First-principles data

*NH$_3$ → *NH$_2$ + *H on CH$_2$CHCH$_2$*-precovered Ir(211), 1.8 CH$_2$CHCH$_2$* nm⁻², surface cell area 1.09 nm²; r2SCAN+rVV10//rev-vdW-DF2 (remark: the same calculation in rev-vdW-DF2 missed its lab check on clean surfaces' barriers); activation energy from the adsorbed reactant: 0.99 eV; reverse E$_a$ relative to isolated adsorbed products: 1.76 eV; ΔE$_a$,app (covered − clean), with gas-phase reference states: 0.45 eV
reaction Ru(cod)(CO)3* → Ru(CO)3* + cod* on Ru(0001) precovered with 7.5 NH per nm², 1.59 nm² cell, cod: 1,5-cyclooctadiene; optB88-vdW//rev-vdW-DF2 (remark: the same calculation in rev-vdW-DF2 missed its lab check on clean surfaces' barriers; it may split as it lands; the layer has a lower arrangement that the search missed; only an estimate, as no saddle converged); activation energy from the adsorbed reactant: 2.12 eV
reaction Rh(C2H4)2(acac)* → Rh(C2H4)(acac)* + C2H4* on Rh(211) precovered with 4.5 Si per nm², 1.78 nm² cell, acac: acetylacetonate; RPBE//rev-vdW-DF2; activation energy from the adsorbed reactant: 0.89 eV; E$_{TS}$ − E(gas-phase reactant): 0.98 eV